Calculated properties

rev-vdW-DF2 predicts that the TS for O penetration into the Si/Ti-terminated TiSi(210) surface (axes b < c < a, 1.0 O atoms/nm², between its most stable site on the surface and that up to 2.15 Å deep) has a largest atomic displacement in the host lattice of 0.73 Å and a strain energy in the host matrix of 1.51 eV.
rev-vdW-DF2 predicts that a subsurface N interstitial in NiAl(110) (Al/Ni termination) (weakest-bound of 7 N_ads per cell (10.0 nm⁻²) taken to its lowest-energy site with depth between 2.15 and 4.3 Å, the rest remaining N_ads) (remark: the layer reconstructs the surface, and other reconstructions may be lower) has a maximum host-atom displacement induced by all N atoms in the cell of 1.94 Å and an E_strain of the host lattice (whole cell, due to all N atoms) of 6.95 eV.
rev-vdW-DF2 predicts that the transition state for diffusion of F into the Ni-terminated δ-Ni2Si(100) surface (b < a < c convention, 1.9 F/nm², between the global surface minimum and the most stable site in the first 2.15 Å) (remark: the saddle leads to a state with a displaced host atom) has a largest atomic displacement in the host lattice of 1.04 Å and a strain energy in the host matrix of 1.79 eV.
rev-vdW-DF2 predicts that Cl at a subsurface interstitial site of Cu(100) (areal chlorine concentration 1.7 nm⁻², lowest-energy configuration with the atom 2.15–4.3 Å below the surface) (remark: metastable, as a structure with a displaced host atom lies over 1 eV lower) has a largest atomic displacement in the host lattice of 0.62 Å and a strain energy in the host matrix of 3.01 eV.
rev-vdW-DF2 gives atomic F on the Mo/Si-terminated tetragonal MoSi2(110) surface (most favorable site of the most weakly adsorbed atom at a surface coverage of 5.6 F atoms per nm² (3 per supercell), the rest left on the surface) a maximum host-atom displacement induced by all F atoms in the cell of 0.26 Å and an E_strain of the host lattice (whole cell, due to all F atoms) of 0.44 eV.
rev-vdW-DF2 predicts that H adsorbed on Ru(10-11) (most favorable site of the most weakly adsorbed atom at a surface coverage of 10.6 H atoms per nm² (7 per supercell), the rest left on the surface) has a maximum host-atom displacement induced by all H atoms in the cell of 0.04 Å and an E_strain of the host lattice (whole cell, due to all H atoms) of 0.08 eV.
rev-vdW-DF2 gives the transition state for sulfur diffusion into stepped rhodium(211) (1.4 S/nm², most stable surface site ↔ most stable subsurface site within the top 2.15 Å) (remark: the saddle leads to a state with a displaced host atom) a largest atomic displacement in the host lattice of 1.47 Å and a strain energy in the host matrix of 2.81 eV.
rev-vdW-DF2 predicts that the TS for inward diffusion of Cl into Si-terminated tetragonal WSi2(112) (θ = 1.2 Cl atoms nm⁻², between the preferred surface site and the preferred subsurface site 2.15–4.3 Å deep) (remark: the saddle leads to a state with a displaced host atom) has a largest atomic displacement in the host lattice of 1.54 Å and a strain energy in the host matrix of 6.26 eV.
rev-vdW-DF2 predicts that the transition state for diffusion of S into the Si-terminated PtSi(011) surface (axes b < a < c, 1.3 S atoms/nm², between its most stable site on the surface and that up to 2.37 Å deep) (remark: the saddle leads to a state with a displaced host atom) has a largest atomic displacement in the host lattice of 1.53 Å and a strain energy in the host matrix of 3.61 eV.
rev-vdW-DF2 predicts that the transition state for diffusion of O into the Si-terminated C49-TiSi2(021) surface (axes a < c < b, 1.2 O atoms/nm², between its most stable site on the surface and that up to 2.37 Å deep) (remark: the real surface would probably be partly covered by its own adatoms; the saddle leads to a state with a displaced host atom) has a largest atomic displacement in the host lattice of 1.52 Å and a strain energy in the host matrix of 1.18 eV.
rev-vdW-DF2 gives S(ads) on the Si-terminated (10-12) face of TaSi2 (1.0 S atoms per nm², energetically preferred site) a largest atomic displacement in the host lattice of 0.96 Å and a strain energy in the host matrix of 0.59 eV.
rev-vdW-DF2 predicts that the transition state for boron diffusion into stepped iridium(211) (1.4 B/nm², most stable surface site ↔ most stable subsurface site within the top 2.15 Å) (remark: the saddle leads to a state with a displaced host atom) has a largest atomic displacement in the host lattice of 1.55 Å and a strain energy in the host matrix of 2.06 eV.